| Crystal | Symmetry | Theory | Volume [Å³ per atom] |
|---|---|---|---|
| monoclinic Sc2GeSiO7 | Cm, monoclinic | PBEsol | 11.9 |
| orthorhombic GeSiO4 | Pmn21, orthorhombic | SevenNet-l3i5+D3(BJ) (machine-learned potential) | 8.7 |
| trigonal HgCdSeTe | P3m1, trigonal | LDA | 30.6 |
| trigonal Hg2SSe | P3m1, trigonal | PET-OMat-S (machine-learned potential) | 28.9 |